[r2SCAN+D4] In2GaAl3N6 (#6), neutral N self-interstitial (N_i), 24-atom cell, from the pure elements: formation energy = 3.55 eV
[LDA] MgGeP2O8 (#12), neutral H in an interstitial position (H_i), 48-atom cell, from the pure elements (remark: doubtful: it includes the strain energy of another functional's geometry): formation energy = 0.50 eV
[GGA-PBEsol] Cd5Hg2Se7 (#1), neutral Hg on the Cd site (Hg_Cd) (site 3 of 5), 28-atom cell, from the pure elements: formation energy = 0.73 eV
[r2SCAN+rVV10] ScGeSb3Te7 (P3m1), neutral Te vacancy (site 4 of 7), 36-atom cell, from the pure elements: formation energy = 1.76 eV
[GGA-PBEsol] LaPt2ZnSi (#129), neutral C in an interstitial position (C_i), 30-atom cell, from the pure elements: formation energy = 1.74 eV
[PET-OMat-S (machine-learned potential)] Ga7P2Sb5 (#8), neutral Sb on the P site (Sb_P) (site 1 of 2), 42-atom cell, from the pure elements: formation energy = 0.08 eV
[PET-OMat-S (machine-learned potential)] Hf3RhCoCuAl3 (#174), neutral Hf-site vacancy (V_Hf), 27-atom cell, from the pure elements: formation energy = 3.02 eV
[r²SCAN] ZrV4Mo (#216), neutral vanadium-site vacancy (v_V), 24-atom cell, from the pure elements: formation energy = 2.49 eV
[GGA-PBEsol] MgCd2Zn4O7 (#8), neutral Zn on the Cd site (Zn_Cd) (site 1 of 2), 42-atom cell, from the pure elements: formation energy = -0.72 eV
[GAM] TiMo8 (I4/mmm), neutral H interstitial, 27-atom cell, Ti-rich (remark: doubtful: it includes the strain energy of another functional's geometry): formation energy = 0.43 eV
[SCAN] Ag3CuI4 (#121), neutral Ag-site vacancy (V_Ag) (site 2 of 2), 32-atom cell, from the pure elements (remark: doubtful: it includes the strain energy of another functional's geometry): formation energy = 0.27 eV
[SevenNet-l3i5+D3(BJ) (machine-learned potential)] Ga3Al2N2P3 (#8), neutral Ga-site vacancy (V_Ga) (site 2 of 3), 30-atom cell, from the pure elements: formation energy = 2.38 eV
[GGA-PBEsol] Ti2RhNiSb2 (#160), neutral Ti-site vacancy (V_Ti) (10-fold site), 24-atom cell, from the pure elements: formation energy = -0.14 eV
[r²SCAN] YPtAuIn (F-43m), neutral Y-on-Pt antisite, 32-atom cell, from the pure elements: formation energy = 1.68 eV
[GGA-PBEsol] AgSnF6 (P-1), neutral Sn vacancy, 32-atom cell, from the pure elements: formation energy = 10.42 eV
[SevenNet-l3i5 (machine-learned potential)] Ba3Ti2SnO9 (#35), neutral Ti-site vacancy (V_Ti), 30-atom cell, from the pure elements: formation energy = 13.89 eV
[r2SCAN+rVV10] ZnCrPO5 (#2), neutral O-site vacancy (V_O) (site 1 of 3), 32-atom cell, from the pure elements (remark: doubtful: it includes the strain energy of another functional's geometry): formation energy = 4.75 eV
[r²SCAN] CaMnOS (#36), neutral S-site vacancy (V_S), 32-atom cell, from the pure elements (remark: not the ground state): formation energy = 4.46 eV
[r²SCAN] ordered Mg0.25Zn0.75Rh (#166), neutral Zn-site vacancy (V_Zn) (site 2 of 2), 32-atom cell, from the pure elements: formation energy = 3.27 eV
[LDA] Ti6BP2 (#189), neutral H in an interstitial position (H_i), 27-atom cell, from the pure elements (remark: doubtful: it includes the strain energy of another functional's geometry): formation energy = -0.54 eV
[GGA-PBEsol] Zn3PBrI2 (#6), neutral I-site vacancy (V_I) (3-fold site), 28-atom cell, from the pure elements: formation energy = 3.14 eV
[PET-MAD-S 1.6 (machine-learned potential)] ordered Hf2Sn0.5Ge0.5 (#124), neutral Hf-site vacancy (V_Hf), 24-atom cell, from the pure elements: formation energy = 3.03 eV
[MACE-MPA-0 (machine-learned potential)] Tl2Cu2SnSe4 (#42), neutral Tl on the Sn site (Tl_Sn), 36-atom cell, from the pure elements: formation energy = 0.64 eV
[HSE] La2Cr2C3 (#12), neutral H in an interstitial position (H_i), 28-atom cell, from the pure elements (remark: doubtful: it includes the strain energy of another functional's geometry): formation energy = -0.44 eV